First-principles data

1. rhombohedral Ti5W3C4 (space group R3m), vanadium at the W position (site 3 of 3), substitution level 1/12: DFT (PBEsol) substitutional energy -0.42 eV